DFT results

When Hg at the Σ7 (321)[-111] symmetric tilt grain boundary in fcc Al (one solute atom per 1.19 nm²) is calculated with r²SCAN (remark: not checked against measurements), the FS segregation energy with the solute staying at the site exposed by cleavage, substitutional site in bulk Al as zero (negative = bound) is -1.09 eV. When the reaction Ge-O + H2 → Ge-H + H-O of one molecule with one Ge-O bond in amorphous GeO2 (at one 1.77 Å bond picked for a low transition state, with the attacked Ge bonded to 4 O, and the leaving O to 2 Ge at an angle of 116° to the bond) is calculated with PBE0-D3(BJ) on r2SCAN+rVV10 geometries (remark: not checked against measurements; a learned potential made the glass), the pre-reaction complex (PRC) formation energy from the free gas molecule and the empty glass host is -0.13 eV.